Relaxed structures from a DFT study of C on P's site at the In core of the 30° Shockley partial in InP (F-43m)

They can include metastable forms and reference structures, such as a clean host or a free molecule. Learned potentials proposed many of the starting structures, and made any amorphous part.

The defect in the dipole's cell (CIn288P287, charge +2, net moment 1 μB), relaxed in r2SCAN:
576
Lattice="22.3452 -20.4671 0.9988 21.172 20.4671 -0.9253 0 0 16.707" pbc="T T T"
P 13.007 9.782 -0.399
In 15.434 10.626 -0.278
In 29.933 10.599 -0.307
P 15.462 13.197 -0.261
P 17.9 6.389 -0.222
P 25.177 6.38 -0.173
In 20.32 7.226 -0.184
In 27.592 7.228 -0.209
P 20.289 9.782 -0.208
P 27.523 9.776 -0.246
In 22.704 10.625 -0.2
P 22.702 13.182 -0.17
In 17.892 14.038 -0.183
In 25.111 14.029 -0.201
P 22.818 2.969 -0.091
In 17.971 3.836 -0.146
In 25.216 3.829 -0.11
P 17.956 16.603 -0.096
P 25.13 16.585 -0.124
In 20.388 17.467 -0.072
In 15.862 0.439 0.042
P 13.524 -0.484 0.143
P 20.551 -0.43 0.056
In 22.954 0.418 0.052
P 18.3 -3.83 0.21
In 20.706 -2.982 0.181
In 13.55 -3.04 0.295
In 27.998 -2.998 0.26
P 30.523 -7.24 0.403
P 32.962 -3.759 0.39
In 11.177 -6.574 0.485
In 32.94 -6.357 0.496
P 11.227 -4.057 0.493
P 8.747 -7.318 0.627
In 6.35 -3.016 0.732
In 35.407 -2.999 0.803
P 6.389 -0.452 0.867
In 4.056 0.462 0.983
P 42.923 -0.437 1.082
In 40.533 0.437 1.139
P 35.681 -0.426 1.154
P 4.405 2.997 1.237
In 6.86 3.825 1.302
P 6.918 6.382 1.422
In 35.966 3.973 1.464
P 9.974 -0.642 1.629
In 33.54 0.746 1.643
P 35.91 6.49 1.606
In 9.358 7.192 1.621
P 11.894 2.917 1.72
In 11.793 10.652 1.671
P 33.548 3.219 1.752
In 14.304 3.821 1.85
P 14.247 6.38 1.769
P 16.654 9.788 1.822
P 31.152 9.76 1.759
In 28.801 3.874 1.92
P 21.534 6.378 1.912
P 28.831 6.413 1.87
In 16.672 7.226 1.855
In 23.947 7.224 1.906
P 23.91 9.779 1.886
In 19.077 10.629 1.878
In 26.321 10.622 1.851
P 19.092 13.19 1.907
P 26.309 13.178 1.873
In 21.511 14.04 1.927
P 19.189 2.976 1.964
P 26.43 2.971 1.983
In 21.598 3.824 1.985
In 31.297 7.195 1.979
P 21.564 16.6 2.011
In 23.98 17.464 1.989
P 24.2 -0.441 2.14
P 31.398 -0.419 2.135
In 12.244 0.405 2.144
In 19.354 0.427 2.148
In 26.592 0.426 2.126
In 21.939 -16.614 2.234
P 16.955 -0.428 2.192
P 19.521 -17.476 2.273
P 21.997 -14.058 2.328
In 24.417 -13.211 2.337
In 21.994 -6.392 2.345
P 21.935 -3.836 2.273
In 17.103 -2.982 2.304
In 24.345 -2.993 2.288
In 17.158 -13.175 2.404
P 24.444 -10.65 2.373
P 17.194 -10.629 2.422
In 19.603 -9.789 2.374
In 26.865 -9.81 2.422
P 19.583 -7.235 2.359
P 26.861 -7.244 2.395
In 14.751 -6.407 2.449
P 14.711 -3.85 2.41
P 29.252 -3.828 2.38
In 31.676 -2.984 2.438
In 29.282 -6.402 2.473
In 9.963 -3.107 2.475
P 31.725 -10.695 2.568
In 12.366 -9.82 2.583
P 12.358 -7.272 2.608
P 34.159 -7.231 2.61
In 7.541 -6.448 2.713
In 36.592 -6.411 2.817
P 7.561 -3.895 2.771
In 7.821 0.422 2.798
P 36.641 -3.834 2.896
In 39.092 -3.008 2.992
P 2.959 -0.442 3.088
In 0.573 0.436 3.138
P 39.288 -0.445 3.204
In 36.941 0.501 3.264
P 8.134 2.923 3.375
P 37.093 3.034 3.539
In 10.593 3.716 3.748
P 10.584 6.303 3.732
In 34.452 7.183 3.679
In 32.307 4.286 3.81
C 32.356 6.475 3.784
In 13.002 7.203 3.84
P 13.006 9.781 3.779
In 29.951 10.648 3.832
In 27.571 7.229 3.94
P 27.54 9.787 3.923
In 15.431 10.631 3.9
P 15.453 13.203 3.916
P 15.53 2.969 3.976
P 30.057 3.063 3.999
In 17.955 3.818 4.036
P 17.893 6.376 3.956
P 25.163 6.382 3.994
In 20.313 7.222 3.994
P 20.289 9.781 3.968
In 22.705 10.63 3.976
P 22.717 13.191 4.005
In 17.884 14.038 3.994
In 25.129 14.047 3.973
P 22.82 2.969 4.081
In 25.215 3.832 4.061
P 17.938 16.602 4.08
P 25.19 16.61 4.051
In 20.367 17.461 4.106
P 20.594 -0.441 4.223
P 27.812 -0.43 4.239
In 15.664 0.423 4.242
In 22.986 0.419 4.216
In 30.159 0.53 4.19
P 23.125 -17.476 4.32
In 25.551 -16.617 4.331
In 18.34 -16.596 4.372
P 25.621 -14.06 4.43
In 20.792 -13.196 4.421
P 23.213 -7.237 4.44
In 18.364 -6.407 4.45
P 18.318 -3.85 4.384
P 25.583 -3.835 4.394
In 20.718 -2.994 4.355
In 28 -2.987 4.443
P 13.225 -0.437 4.37
P 18.378 -14.045 4.461
In 28.048 -13.22 4.501
P 28.085 -10.655 4.521
P 20.811 -10.64 4.459
In 15.959 -9.834 4.521
In 23.227 -9.796 4.457
P 15.963 -7.274 4.516
In 25.631 -6.398 4.471
In 13.477 -2.989 4.475
P 13.569 -10.723 4.618
In 30.512 -9.818 4.637
P 30.523 -7.238 4.581
P 32.968 -3.766 4.58
In 11.115 -6.359 4.668
In 32.943 -6.364 4.677
P 11.059 -3.768 4.685
P 8.738 -7.266 4.793
In 6.437 -3.009 4.901
In 35.413 -2.994 4.986
P 6.73 -0.446 4.991
In 4.285 0.422 5.125
P 35.673 -0.419 5.326
P 42.854 -0.444 5.264
In 40.474 0.442 5.322
P 4.441 2.977 5.402
In 6.883 3.808 5.459
P 6.929 6.372 5.584
In 31.312 7.193 5.615
In 35.962 3.961 5.664
P 35.911 6.484 5.687
In 33.522 0.74 5.825
P 33.531 3.216 5.838
In 9.362 7.193 5.79
In 11.794 10.653 5.848
P 11.843 2.883 5.927
P 31.155 9.756 5.877
In 14.276 3.79 6.039
P 14.233 6.356 5.951
P 28.849 6.423 5.993
In 16.661 7.214 6.031
P 16.65 9.778 5.994
In 26.32 10.618 6.01
P 19.195 2.975 6.137
In 28.791 3.886 6.064
P 21.535 6.377 6.088
In 23.946 7.222 6.08
P 23.909 9.776 6.06
In 19.074 10.624 6.053
P 19.094 13.186 6.078
P 26.302 13.172 6.053
In 21.513 14.04 6.097
In 23.985 17.473 6.147
P 26.424 2.974 6.157
In 21.603 3.824 6.158
P 21.57 16.601 6.175
P 16.975 -0.437 6.288
P 24.183 -0.442 6.325
P 31.384 -0.426 6.308
In 19.368 0.425 6.281
In 26.57 0.428 6.308
In 21.926 -16.61 6.412
P 19.508 -17.475 6.45
P 21.99 -14.055 6.502
In 17.158 -13.174 6.544
In 24.409 -13.202 6.515
P 24.44 -10.645 6.548
P 19.58 -7.235 6.542
In 21.991 -6.394 6.524
P 14.712 -3.86 6.533
P 21.932 -3.838 6.457
In 17.103 -2.99 6.457
In 24.342 -2.995 6.466
P 17.192 -10.628 6.604
In 19.602 -9.79 6.551
In 26.863 -9.808 6.601
P 26.86 -7.244 6.572
In 14.757 -6.414 6.599
P 29.25 -3.83 6.559
In 31.674 -2.989 6.625
In 12.106 0.398 6.565
P 31.726 -10.695 6.742
In 12.366 -9.823 6.676
P 12.361 -7.277 6.693
In 29.281 -6.403 6.652
P 34.159 -7.231 6.791
In 7.535 -6.462 6.902
In 9.928 -3.106 6.914
In 36.59 -6.404 6.998
P 7.53 -3.914 6.993
P 36.635 -3.827 7.084
In 39.087 -3.005 7.174
P 2.988 -0.43 7.176
In 7.68 0.439 7.225
In 0.594 0.436 7.253
P 39.259 -0.442 7.398
In 36.895 0.486 7.485
P 8.09 2.959 7.577
P 9.932 -0.632 7.74
P 37.089 3.022 7.727
In 34.757 7.294 7.828
In 10.561 3.736 7.944
P 10.575 6.316 7.911
P 32.34 6.495 7.896
In 32.339 3.972 7.989
In 12.998 7.205 8.017
P 13.007 9.782 7.955
In 29.937 10.594 7.97
P 15.56 2.973 8.149
P 17.9 6.388 8.131
In 27.592 7.227 8.077
P 20.289 9.782 8.145
P 27.526 9.775 8.093
In 15.434 10.627 8.073
P 15.462 13.198 8.085
In 25.11 14.029 8.149
P 29.998 3.017 8.162
In 17.972 3.835 8.207
In 25.214 3.829 8.239
P 25.177 6.379 8.16
In 20.32 7.226 8.17
In 22.704 10.625 8.151
P 22.701 13.182 8.183
In 17.893 14.037 8.167
P 17.959 16.601 8.248
P 25.129 16.585 8.229
P 22.817 2.969 8.26
In 20.389 17.468 8.277
P 20.55 -0.43 8.404
P 27.783 -0.449 8.408
In 15.863 0.439 8.395
In 22.953 0.418 8.395
In 30.135 0.49 8.363
P 23.133 -17.477 8.483
In 25.561 -16.619 8.489
In 20.705 -2.983 8.531
P 13.525 -0.484 8.495
In 18.334 -16.597 8.553
P 25.625 -14.062 8.594
P 18.363 -14.045 8.622
In 20.782 -13.201 8.594
P 20.81 -10.645 8.634
In 23.225 -9.802 8.635
P 23.211 -7.244 8.617
In 18.363 -6.386 8.628
In 25.627 -6.405 8.648
P 18.3 -3.83 8.562
P 25.574 -3.846 8.57
In 13.55 -3.04 8.646
In 27.987 -3.001 8.621
In 28.056 -13.233 8.668
P 28.086 -10.665 8.695
In 15.977 -9.786 8.697
P 15.956 -7.232 8.697
P 13.57 -10.619 8.785
In 30.512 -9.823 8.813
P 30.522 -7.243 8.759
In 11.177 -6.573 8.831
P 11.228 -4.057 8.845
P 32.97 -3.766 8.763
In 32.942 -6.361 8.856
P 8.748 -7.322 8.957
In 6.35 -3.016 9.086
In 35.414 -2.965 9.177
P 6.389 -0.452 9.22
In 4.056 0.462 9.334
P 42.926 -0.437 9.423
P 35.622 -0.404 9.545
In 40.536 0.436 9.472
P 4.404 2.997 9.589
In 6.859 3.824 9.656
In 35.953 3.934 9.848
P 6.917 6.381 9.776
P 35.968 6.465 9.902
P 9.973 -0.642 9.984
In 9.357 7.191 9.975
In 31.152 7.298 10.026
In 11.793 10.65 10.026
P 11.894 2.917 10.073
P 33.539 3.165 10.075
P 14.248 6.379 10.123
P 31.138 9.835 10.078
In 14.305 3.82 10.204
P 28.771 6.399 10.19
In 16.673 7.226 10.209
In 23.957 7.223 10.25
P 16.655 9.787 10.173
P 23.914 9.778 10.236
In 19.079 10.628 10.231
In 26.324 10.622 10.19
P 26.311 13.176 10.223
P 19.191 2.977 10.318
P 26.425 2.97 10.335
In 21.602 3.824 10.339
In 28.806 3.853 10.268
P 21.542 6.379 10.263
P 19.093 13.19 10.259
In 21.512 14.04 10.28
In 23.98 17.463 10.342
P 21.564 16.6 10.363
P 31.302 -0.455 10.471
P 16.958 -0.425 10.545
P 24.176 -0.445 10.492
In 12.244 0.404 10.498
In 19.359 0.428 10.5
In 26.561 0.423 10.478
In 33.532 0.689 10.499
P 19.52 -17.478 10.619
In 21.937 -16.615 10.583
P 21.929 -3.838 10.626
In 24.338 -2.997 10.641
P 21.991 -14.059 10.673
In 17.205 -13.174 10.737
In 24.413 -13.214 10.688
P 24.439 -10.655 10.725
In 19.609 -9.787 10.725
P 26.853 -7.254 10.748
P 19.583 -7.234 10.712
In 21.993 -6.393 10.698
P 29.233 -3.847 10.736
In 17.106 -2.979 10.656
P 17.2 -10.627 10.772
In 26.86 -9.817 10.775
In 14.754 -6.4 10.798
In 29.273 -6.415 10.827
P 14.713 -3.845 10.762
In 9.963 -3.109 10.827
In 31.652 -2.993 10.795
P 31.724 -10.697 10.922
In 12.38 -9.812 10.908
P 12.36 -7.265 10.958
P 34.162 -7.235 10.967
In 7.546 -6.46 11.055
P 7.563 -3.904 11.121
In 36.597 -6.419 11.167
P 36.658 -3.848 11.243
In 7.819 0.42 11.153
In 39.109 -3.016 11.344
P 2.96 -0.443 11.438
In 0.574 0.436 11.484
P 39.351 -0.46 11.551
In 36.993 0.427 11.607
P 8.133 2.921 11.729
P 37.111 2.985 11.892
In 34.77 7.29 12.011
In 10.593 3.715 12.101
P 10.583 6.301 12.086
P 13.006 9.778 12.133
In 32.342 4.022 12.174
P 32.34 6.534 12.151
In 13.001 7.2 12.194
In 29.935 10.651 12.185
P 15.532 2.97 12.329
P 17.899 6.377 12.31
P 25.165 6.381 12.347
In 20.322 7.222 12.347
In 27.566 7.243 12.287
P 20.292 9.781 12.322
P 27.532 9.793 12.276
In 15.432 10.625 12.253
In 22.71 10.629 12.328
P 15.457 13.195 12.267
In 17.886 14.032 12.349
In 25.133 14.045 12.326
P 22.823 2.971 12.437
P 30.021 2.989 12.352
In 17.958 3.819 12.389
In 25.22 3.829 12.419
P 22.719 13.19 12.358
P 17.945 16.595 12.437
P 25.19 16.608 12.404
In 20.371 17.459 12.46
P 27.743 -0.458 12.597
P 20.594 -0.435 12.579
In 15.667 0.424 12.595
In 22.985 0.422 12.576
In 30.099 0.435 12.558
P 23.123 -17.475 12.67
In 18.341 -16.604 12.723
In 25.55 -16.617 12.683
P 25.564 -3.851 12.748
P 18.322 -3.837 12.738
In 20.722 -2.988 12.71
P 13.227 -0.436 12.723
P 18.387 -14.051 12.814
P 25.617 -14.06 12.783
In 20.8 -13.2 12.774
P 20.81 -10.644 12.812
In 23.225 -9.801 12.811
P 23.207 -7.243 12.794
In 18.379 -6.391 12.804
In 25.624 -6.409 12.825
In 13.478 -2.987 12.829
In 27.977 -3.007 12.797
In 28.045 -13.221 12.855
P 28.084 -10.656 12.875
In 16.003 -9.79 12.874
P 15.977 -7.242 12.87
P 30.525 -7.24 12.933
P 32.98 -3.76 12.926
P 13.602 -10.643 12.97
In 30.512 -9.819 12.99
In 11.118 -6.36 13.021
In 32.945 -6.356 13.028
P 11.06 -3.769 13.039
P 8.739 -7.265 13.146
In 6.44 -3.018 13.254
In 35.441 -3.006 13.332
P 6.728 -0.453 13.345
In 4.283 0.419 13.479
P 42.877 -0.447 13.619
P 35.788 -0.463 13.7
In 40.504 0.44 13.676
In 33.553 0.683 13.678
P 4.44 2.975 13.756
In 6.882 3.808 13.813
P 6.927 6.372 13.938
In 35.973 3.936 13.993
P 35.974 6.466 14.086
In 9.361 7.192 14.143
P 33.57 3.142 14.218
In 11.793 10.653 14.201
P 11.844 2.882 14.281
P 14.235 6.356 14.304
In 31.152 7.302 14.298
P 16.651 9.778 14.349
P 31.137 9.837 14.271
In 14.276 3.79 14.392
In 28.807 3.853 14.43
P 21.543 6.379 14.444
P 28.769 6.4 14.378
In 16.663 7.213 14.384
In 23.958 7.222 14.441
P 23.911 9.775 14.416
In 19.076 10.623 14.407
In 26.32 10.617 14.377
P 19.094 13.186 14.435
P 26.304 13.17 14.409
P 19.196 2.977 14.492
P 26.427 2.97 14.516
In 21.605 3.825 14.514
In 21.514 14.039 14.451
P 21.57 16.6 14.532
In 23.985 17.472 14.502
P 16.976 -0.435 14.643
P 31.455 -0.398 14.627
In 19.369 0.428 14.638
P 24.176 -0.444 14.69
In 26.562 0.423 14.679
P 19.515 -17.474 14.803
In 21.93 -16.609 14.766
P 21.931 -3.837 14.813
In 17.104 -2.986 14.813
In 24.34 -2.996 14.823
P 21.989 -14.054 14.863
In 17.21 -13.173 14.918
In 24.408 -13.202 14.871
P 24.441 -10.645 14.903
In 19.611 -9.786 14.908
P 19.583 -7.232 14.897
P 26.861 -7.244 14.925
In 21.994 -6.393 14.88
P 14.713 -3.854 14.888
P 29.254 -3.83 14.905
In 31.67 -2.951 14.949
In 12.106 0.397 14.919
P 17.202 -10.625 14.961
In 26.864 -9.808 14.955
P 12.362 -7.272 15.049
In 14.759 -6.408 14.957
In 29.283 -6.401 15.001
P 31.725 -10.696 15.096
In 12.38 -9.818 15.057
P 34.16 -7.231 15.142
In 7.539 -6.472 15.265
P 7.532 -3.922 15.348
In 9.929 -3.108 15.268
In 36.595 -6.419 15.351
P 36.65 -3.847 15.435
In 39.096 -3.007 15.529
P 2.989 -0.431 15.534
In 0.596 0.436 15.616
In 7.679 0.437 15.577
P 39.304 -0.447 15.755
In 36.949 0.491 15.812
P 8.089 2.958 15.93
P 9.932 -0.634 16.092
P 37.104 3.025 16.073
In 34.762 7.295 16.2
In 10.561 3.735 16.297
In 32.358 3.966 16.326
P 10.575 6.316 16.264
P 32.352 6.491 16.393
In 12.998 7.205 16.369
P 15.559 2.973 16.503
P 30.015 3.018 16.532
In 30.183 0.487 16.684
P 23.133 -17.477 16.84
In 25.561 -16.62 16.844
P 27.823 -0.444 16.763
In 18.345 -16.594 16.907
P 25.625 -14.062 16.95
P 25.582 -3.841 16.924
P 18.369 -14.044 17.01
In 20.787 -13.199 16.961
In 28.056 -13.231 17.022
P 28.086 -10.663 17.05
P 20.814 -10.643 16.992
In 23.229 -9.799 16.991
P 23.215 -7.241 16.972
In 18.364 -6.386 16.983
In 25.632 -6.401 17.001
In 15.978 -9.786 17.054
P 15.957 -7.232 17.052
P 13.571 -10.619 17.156
In 30.512 -9.821 17.166
